NbVO5 (space group Cm, monoclinic); PBEsol (remark: without LO-TO splitting); top zone-centre optical mode 964 cm^-1
RbMoIn2F6 (space group Fm-3m, cubic); MACE-MPA-0 (machine-learned potential) (remark: without LO-TO splitting); top zone-centre optical mode 505 cm^-1